DFT results

## YBeSi (No. 187)
r2SCAN meta-GGA results
bulk modulus: 98 GPa